First-principles data

Calculations on InGa₂As₃ (space group No. 9) with HSE06 + SOC yield an intrinsic conductivity normalised by the scattering time τ along the axis of highest σ at 600 K of 0.00043 ×10¹⁸ per Ω m s, an intrinsic conductivity normalised by the scattering time τ along the axis of highest σ at 900 K of 0.015 ×10¹⁸ per Ω m s, an undoped electrical conductivity over relaxation time along the second principal axis at 600 K of 0.00042 ×10¹⁸ per Ω m s, an undoped electrical conductivity over relaxation time along the second principal axis at 900 K of 0.015 ×10¹⁸ per Ω m s, a σ_3/τ (undoped, 600 K) of 0.00042 ×10¹⁸ per Ω m s and a σ_3/τ (undoped, 900 K) of 0.015 ×10¹⁸ per Ω m s.
With HSE06 + SOC, we obtain for zirconium triselenide (space group No. 11) a 600 K conductivity-to-relaxation-time ratio (undoped) of 0.0013 ×10¹⁸ per Ω m s and a 900 K conductivity-to-relaxation-time ratio (undoped) of 0.049 ×10¹⁸ per Ω m s.